Computed values

compound & space group & case & theory & remark & result & lab value \\
\hline
In$_2$MnS$_2$Se$_2$ & Cm & Bi$_{\mathrm{Mn}}$ center, 1/4 substitution & vdW-DF2 & - & D(E) averaged from about 0.4 eV below to about 0.4 eV above E$_F$ 0.243 states/eV per atom; electron spin polarization in an energy window around E$_F$ -5.76 %; net spin magnetization integrated over the cell 4.799 μ_B; maximum local spin moment 3.941 μ_B & - \\
AsS2 & P21 & - & OFR2 & doubtful: it includes the strain energy of another functional's geometry & formation energy from the elements -0.14 eV/atom & - \\
La3Rh2PtSn3 & P-62m & - & hybrid DFT (HSE06) & doubtful: it includes the strain energy of another functional's geometry & formation energy from the elements -1.10 eV/atom & - \\
NiFe & P63/mmc & Cu substituting for Ni, 1 in 18 & DFT (PBEsol) & - & D(E) averaged from about 0.4 eV below to about 0.4 eV above E$_F$ 1.106 states/eV per atom; electron spin polarization in an energy window around E$_F$ -35.91 %; net spin magnetization integrated over the cell 55.45 μ_B; maximum local spin moment 2.454 μ_B & - \\
Mo$_8$W$_3$Nb & Cmmm & (010) surface plane, film thickness 14.1 Å & hybrid DFT (HSE06) & - & calculated electronic band gap 0.00 eV & - \\
Ti3CuZn2 & P4/mmm & neutral Cu-on-Zn antisite, 24-atom cell, from the pure elements & DFT (r2SCAN) & - & energy of formation 0.46 eV & - \\
Pd5SnSi & P4/mmm & neutral Si vacancy, 28-atom cell & DFT (PBEsol) & - & D(E) averaged from about 0.4 eV below to about 0.4 eV above E$_F$ 0.429 states/eV per atom & - \\
beryllium diphosphide (BeP$_2$) & C2/c & - & DFT (r2SCAN) & - & V/N 15.8 Å^3/atom & - \\
InPtY$_2$ & P4/mmm & (110) surface plane, film thickness 7.5 Å & r²SCAN+SOC & doubtful & D(E) averaged from about 0.2 eV below to about 0.2 eV above E$_F$ 0.883 states/eV per atom & - \\
monoclinic CoFeTe4 & P2/m & - & r²SCAN+rVV10 & - & magnetic moment 0.31 μB per atom & - \\
Ti$_9$HfGe$_6$ & P312 & As$_{\mathrm{Ge}}$ center, 1/12 substitution & AM05 & - & D(E) averaged from about 0.4 eV below to about 0.4 eV above E$_F$ 0.793 states/eV per atom & - \\
La3Ru2 & R-3c & neutral La vacancy, 30-atom cell, La-rich & DFT (PBEsol) & - & energy of formation 2.34 eV & - \\
Si2CGe & C2 & - & DFT (PBEsol) & - & formation energy from the elements 0.17 eV/atom & - \\
ZnCaPH & R$\bar{3}$m & (11$\bar{2}$0) surface plane, film thickness 4.0 Å & DFT (r2SCAN) & - & ionisation energy 4.56 eV & - \\
bcc tantalum & - & (311) surface plane, film thickness 3.5 Å & HSE12s & - & D(E) averaged from about 0.2 eV below to about 0.2 eV above E$_F$ 1.117 states/eV per atom & - \\
Sc$_2$YTe$_4$ & C2/m & (001) surface plane, film thickness 19.2 Å & DFT (r2SCAN) & - & mean nearest-neighbour distance 2.869 Å; separation of the film's two opposite outermost atomic planes 18.93 Å; separation of the closest pair of atoms 2.653 Å & - \\
InGa3Te2Se2 & Cm & - & r²SCAN+D3(BJ) & - & V/N 28.8 Å^3/atom & - \\
TiZrGe$_2$O$_8$ & Cmm2 & (100) surface plane, film thickness 9.6 Å & DFT (r2SCAN) & - & ionisation energy 7.57 eV & - \\
CuPd$_4$ & I4/mmm & Ag$_{\mathrm{Cu}}$ center, 1/5 substitution & mBEEF & - & D(E) averaged from about 0.4 eV below to about 0.4 eV above E$_F$ 1.352 states/eV per atom & - \\
GaZnCu$_2$Y$_4$ & R$\bar{3}$m & neutral Zn$_{\mathrm{Y}}$ center (next to 4 Cu, 3 Ga and 1 Zn), 32-atom supercell & DFT (r2SCAN) & - & D(E) averaged from about 0.4 eV below to about 0.4 eV above E$_F$ 0.653 states/eV per atom & - \\
CdPb$_5$Se$_3$Te$_3$ & P1 & neutral Cd$_{\mathrm{Te}}$ center (next to 6 Pb), 24-atom simulation cell, with respect to the elemental phases & optB86b-vdW & doubtful: it includes the strain energy of another functional's geometry & energy of formation 2.01 eV & - \\
strontium nitride hydride (Sr$_2$NH) & R$\bar{3}$m & (10$\bar{1}$0) surface plane, film thickness 5.4 Å & sX-LDA & - & EA 2.28 eV & - \\
La$_2$Mg$_3$Ba & P4/mmm & - & DFT (PBEsol) & - & V/N 32.6 Å^3/atom & - \\
Nb$_5$Ge$_2$Sb & Fmmm & As$_{\mathrm{Sb}}$ center, 1/4 substitution & DFT (PBEsol) & - & substitutional energy -0.76 eV & - \\
Cd$_3$Ag$_2$Au$_4$ & C2/m & - & DFT (PBEsol) & - & D(E) averaged from about 0.4 eV below to about 0.4 eV above E$_F$ 0.316 states/eV per atom & - \\
SnMgSr & Pnma & (100) surface plane, film thickness 16.2 Å & DFT (r2SCAN) & - & ionisation energy 4.20 eV & - \\
zinc-blende GaAs & F-43m & Mo substituting for Ga, 1 in 16 & MS1 & - & calculated max. energy gap near E$_F$ 0.415 eV; calculated E$_{gap}$ (HOMO-LUMO) 0.000 eV & undoped GaAs (sphalerite, F-43m): band gap = 1.43 eV (at Γ) \\
UNaCs$_2$Cl$_6$ & Fm$\bar{3}$m & - & mBEEF & - & maximum local spin moment 2.931 μ_B & - \\
ZnCdSc$_4$O$_8$ & F$\bar{4}$3m & neutral V$_{\mathrm{Sc}}$ center, 28-atom simulation cell, with respect to the elemental phases & hybrid DFT (HSE06) & doubtful: it includes the strain energy of another functional's geometry & energy of formation 14.65 eV & - \\
HP2-SiS2 & P21/c & Na substituting for Si (site 3 of 3), 1 in 12 & DFT (r2SCAN) & - & net spin magnetization integrated over the cell 1 μ_B; maximum local spin moment 0.272 μ_B & - \\
Cs$_3$SO$_4$F & P$\bar{4}$3m & Se$_{\mathrm{F}}$ center, 1/4 substitution & DFT (r2SCAN) & - & unit-cell edge length a 6.052 Å; ⟨d$_{NN}$⟩ (dopant site, 6-fold coordination) 3.275 Å; per-atom volume change ΔV/V$_0$ 5.949 % & - \\
Ag$_3$PdLa$_4$ & P4/mmm & - & DFT (r2SCAN) & - & V/N 27.0 Å^3/atom & - \\